crystal & case & method & r(Ir–N) for the bond being broken [Å] & MBO of the breaking Ir–N bond & r(H–Cl) for the bond being broken [Å] & MBO of the breaking H–Cl bond & distance between the Ir and Cl atoms of the bond being made [Å] & Mayer bond order between the bond-forming Ir and Cl atoms \\
\hline
transition state of the gas-phase protolysis Ir(Me-amd)(CO)2 + HCl → IrCl(CO)2 + HMe-amd & singlet path; HMe-amd: N,N'-dimethylacetamidine, Me-amd: N,N'-dimethylacetamidinate & ωB97X-D3(BJ) & 2.09 & 0.90 & 1.75 & 0.43 & 3.15 & 0.20 \\